Computed values

We ran DFT-PBE on Fe3Pd2 (I4/mmm) (remark: doubtful: it includes the strain energy of another functional's geometry) and found that its formation energy from the elements is 0.0 eV atom⁻¹.